| compound | case | method | remark | integrated IR absorption intensity per cell, polarised along the surface normal [km/mol] |
|---|---|---|---|---|
| OH-terminated amorphous SiO2 (4.1 OH nm⁻²) | band of the bend of OH bonded to Si (the highest in wavenumber of 3 such; one mode per cell) at the reacting site after the step O-H* + O-MoOCl3* → (O)2MoOCl2* + HCl (earlier: MoOCl4 binds at O-H and loses Cl as HCl), cell covering 1.5 square nanometres | r²SCAN+rVV10 | not checked against measurements; one small patch, and a learned potential made the glass; the product may have lower forms | 0.9 |